Compound; System; Functional; Remark; Lower bound on the base-10 logarithm of the uptake rate on W(110) relative to Si3N4 at 250 °C; Orders of magnitude by which uptake on W(110) is faster than on Si3N4 at 250 °C, upper limit
adsorbate-free W(110) against non-crystalline Si3N4 with 4.3 NH2 and 4.3 NH per square nanometre; initial uptake of triisobutylaluminium with no inhibitor, precursor pressure at the surface 10 Pa; transition-state theory on r2SCAN+rVV10 (no better than guessing on published processes); "this method missed its lab check on sticking probabilities; first steps on ideal surfaces, not a film's selectivity; one patch of a glass that a learned potential made; the limits are for a further step that takes 1 s or no time; the slab has a lower form; this approach missed its lab check on selectivity; uptake on Si3N4 is rough; uptake on W(110) may be too high"; 0.0; 1.4